Na$_2$Ag$_3$Br$_5$ (C2/m, no. 12) by rev-vdW-DF2 → directionally averaged hole effective mass (harmonic mean) 0.855 mₑ
RbMgCuSe$_2$ (Cmme, no. 67) by r²SCAN (remark: doubtful) → directionally averaged hole effective mass (harmonic mean) 1.250 mₑ
Li$_2$NaAuO (P4/mmm, no. 123) by GGA-PBEsol → directionally averaged hole effective mass (harmonic mean) 0.341 mₑ, G$_{Hill}$ 26.80 GPa, VRH-averaged elastic modulus E 67.49 GPa, elastic stiffness coefficient c$_{11}$ 79.12 GPa, elastic stiffness coefficient c$_{12}$ 52.84 GPa
SrMgOTe (P6$_3$mc, no. 186) by GGA-PBEsol → directionally averaged hole effective mass (harmonic mean) 0.450 mₑ, G$_{Hill}$ 24.20 GPa, VRH-averaged elastic modulus E 62.22 GPa, elastic stiffness coefficient c$_{11}$ 81.35 GPa, elastic stiffness coefficient c$_{12}$ 37.37 GPa
potassium metagallate (KGaO$_2$) (P6$_3$/mmc, no. 194) by DFT-LDA (remark: doubtful) → directionally averaged hole effective mass (harmonic mean) 1.531 mₑ
Sr$_3$Ca$_5$N$_4$F$_4$ (Cm, no. 8) by GGA-PBEsol (remark: doubtful) → directionally averaged hole effective mass (harmonic mean) 2.174 mₑ
Cs$_2$Na$_2$CdP$_2$ (R$\bar{3}$m, no. 166) by r²SCAN (remark: doubtful) → directionally averaged hole effective mass (harmonic mean) 1.866 mₑ
La$_2$SeSCl$_2$ (Pmn2$_1$, no. 31) by HISS+SOC → directionally averaged hole effective mass (harmonic mean) 0.692 mₑ, excess enthalpy over a mechanical mixture of Pnma LaSeCl and Pnma LaSCl 6.156 meV/atom